| Formula | Space group | Theory | Remark | Result |
|---|---|---|---|---|
| LiAuTaCl6 | R3, No. 146 | rev-vdW-DF2 | - | cell volume per atom 23.0 Å³/atom |
| Si2GeSn | P3m1 | r2SCAN | doubtful: it includes the strain energy of another functional's geometry | E_f 0.17 eV/atom |